Simulation summary

crystal; system; theory; remark; areal density of Mg(film)–Al(electrode) contacts [per nm²]; minimum Mg(film)–Al(electrode) interatomic distance d_min [Å]; average Mg–Al contact length (Mg in the film, Al in the electrode) [Å]
IrAl/Zn0.67Mg0.33O/IrAl stack in short circuit ((0001)-oriented wurtzite film, Al-terminated (001) electrodes); 8 cation planes thick, ordered alloy with zigzag chains of the rarer cation, CsCl-type IrAl strained to fit the film, single domain, at the interface that the polarization points away from; r²SCAN+rVV10; "not checked against measurements; the electrode is strained by up to 6.2%; an interface reacted"; 7.3; 3.02; 3.08